Simulation summary

amorphous HfO₂ with 2 F substituted for each O at 2.5 per nm², from the bare surface, recoil ejection of HfF from the surface, kick along the outward normal to the group HfF as a whole with ligands that it shared with its neighbours, which has 3 Hf-O, 3 Hf-F and 1 F-Hf bonds to the surface and whose Hf lies 2.83 Å below the highest atom, 1.19 nm² cell at 0 K / r2SCAN molecular dynamics (remark: not checked against measurements; may be off, as the trajectory didn't conserve energy well; a learned potential made the glass) / outward kinetic energy left to the HfF4 once it has escaped (estimated after a recoil of 17.96 eV) 0.66 eV